First-principles data

polar o-phase (Pca21) ZrO$_{2}$ (001) film with 6 layers of metal ions and vacuum on both sides, polar axis c, with 1 × (O added as a peroxide) on each face per 27 Å² cell, faces named by its polarization as cut by r²SCAN+rVV10 (remark: not checked against measurements; the film left that phase as it relaxed, and what it became depends on the search; rough) → triplet energy relative to the singlet 3.7 eV
a free-standing (001) film of 6 cation layers cut from antipolar orthorhombic (Pbca) HfO2, indexed on a 10.0 × 5.2 × 5.0 Å cell, with 2 × (O replaced by 2 F) on each face per 52 Å² cell by r²SCAN+rVV10 (remark: not checked against measurements; rough) → triplet energy relative to the singlet 5.0 eV